DFT results

Calculations on a substitutional Y impurity at the Si site in beta-CSi (charge +1, 2 unpaired electrons, no free-carrier scattering, 1e20 defects/cm³) with HSE06 (partly with r2SCAN force constants) + T-matrix and Boltzmann transport (remark: the same calculation in r2SCAN missed its lab check on dopants that give free carriers; the defect's scattering is probably a little low; leaves out scattering by the defect's spin or reorientation; from a small supercell, whose images affect the defect strongly) yield a mode-averaged phonon-defect scattering rate at ν = 2 THz of 3.6 ns⁻¹, a mode-averaged phonon-defect scattering rate at ν = 3 THz of 270 ns⁻¹, a mode-averaged phonon-defect scattering rate at ν = 4 THz of 520 ns⁻¹, a mode-averaged phonon-defect scattering rate at ν = 6 THz of 75 ns⁻¹, a mode-averaged phonon-defect scattering rate at ν = 8 THz of 110 ns⁻¹ and a mode-averaged phonon-defect scattering rate at ν = 12 THz of 110 ns⁻¹.